Computed values

Crystal	System	Theory	Remark	Transition-state energy (relative to the separated reactants) [eV]
Mo (110), bare	reaction [C6H13S]* + MoCl5 → Cl* + [C6H13S]MoCl4* at a full inhibitor layer of hexanethiol (bound by HexSH → C6H13S* + ½ H2; 5.9 per nm²), surface cell area 1.54 nm²	r2SCAN+rVV10	not checked against measurements; the top may be a constrained point on the way into the layer	0.67